Task: estimate the optB86b-vdW on r²SCAN geometries result for V impurity in Ta4N5 (space group I4/m) (rich limits set by the pure elements or spontaneous vacancies, ignoring other compounds) (remark: not checked against measurements).
Answer: Ta-rich equilibrium activation enthalpy of interstitial diffusion, with its most stable site as the zero of energy 5.01 eV and N-rich equilibrium activation enthalpy of interstitial diffusion, with its most stable site as the zero of energy 7.34 eV

Task: estimate the DFT-HSE06 result for interstitial C next to Si-site As in 4H-SiC (in its lowest form at each charge) (remark: not checked against measurements).
Answer: algebraically smallest eigenvalue of Pij, the elastic dipole tensor, in the -1 charge state with EF at the valence-band edge (positive if the crystal expands) 9.7 eV, middle principal elastic dipole moment at charge -1, Fermi level at VBM (sign convention: positive expands the crystal) 13.5 eV and maximum eigenvalue of the elastic dipole tensor Pij for q = -1 and EF = E_VBM (positive = expansive) 38.8 eV